Simulation summary

MgCdHg₂S₄ (I4̄2m) | GLLB-SC | theoretical band gap: 1.84 eV
IrB₂ (Pmmn) | PET-OMAD-S (machine-learned potential) | volume: 9.3 Å^3/atom
CaCrMnP₂ (I4̄m2) | TM | volume: 14.8 Å^3/atom
TiNbAu (P4/nmm) | optB86b-vdW | volume: 17.1 Å^3/atom
In3GaSeS3 (Pm) | PET-OMat-S (machine-learned potential) | minimum optical phonon frequency ω_min at the Γ point (imaginary modes negative): 41.50 cm-1
CuAu-I ordered InGaAs₂ (P4̄m2), +2% strain applied along the [001] axis | HSE06 hybrid DFT | volume: 25.7 Å^3/atom
ZrPtIn (P6̄2m) | HSE06 hybrid DFT | average DOS within approximately ±0.2 eV of the Fermi level: 0.202 states/eV per atom
CdZnSSe (P3m1), ε_biax = -0.8% in the (0001) plane | r2SCAN meta-GGA (remark: without LO-TO splitting) | top zone-centre optical mode: 332 cm-1